First-principles data

r2SCAN predicts that VPbO3 [P4/mmm, tetragonal] has a density of states within about 0.4 eV of the Fermi energy of 0.411 states/eV per atom, a G_H of 99.49 GPa, a Young's modulus (Voigt–Reuss–Hill average) of 257.0 GPa, a VRH Poisson's ratio of 0.292, a longitudinal wave velocity of the polycrystalline aggregate of 6.192 km/s and a polycrystalline shear wave velocity of 3.358 km/s.